HSE06 run on interstitial oxygen in amorphous indium zinc oxide (In:Zn = 1:1), at a site where it rests at charge 0 as a peroxide ion, with O bonded to Zn at 1.99 Å, In at 2.13 Å, Zn at 2.46 Å, and O bonded to Zn at 1.94 Å, In at 2.42 Å, Fermi level at the conduction band minimum, against ½O2 (remark: a learned potential made the glass; not checked against measurements, and a related check on crystals missed; a single hole may be bound too weakly; one site in one model; a lower form of another sort isn't counted) finished: formation energy (charge -1) = 0.50 eV
rev-vdW-DF2 run on SiH3SiH2_ad on the NiSi(111) facet terminated by both Ni and Si and already bearing Cl adatoms at an areal density of 6.9 nm⁻², surface cell area 1.16 nm² (remark: this method missed its lab check on clean surfaces) finished: formation energy (against SiH4(g) and H2(g)) = -0.64 eV, change in adsorption energy from the clean surface (positive if weaker) = 0.35 eV
HSE06 run on V_O near the interfaces of a ZrO2/SiO2 bilayer on Si(001), 2.7 Å into the amorphous SiO2 from interface 3, the second interface of SiO2 with ZrO2, at a site bonded to 1 Si + 1 Zr, Fermi level at the VBM of Si, against O2 molecules (remark: one site in one model; not checked against measurements) finished: formation energy (charge +1) = 5.78 eV, formation energy (charge 0) = 6.20 eV
HISS run on a P vacancy near the interface of Al2O3 on In-terminated InP(001), 2.0 Å into the InP from interface 1, the upper cation-terminated (001) face of InP against Al2O3, at a site bonded to 4 In, Fermi level at the VBM of InP, against black P (remark: one site in one model; includes a wider rearrangement of the stack; a charge may be bound only by the small cell; not checked against measurements) finished: formation energy (charge 0) = 2.15 eV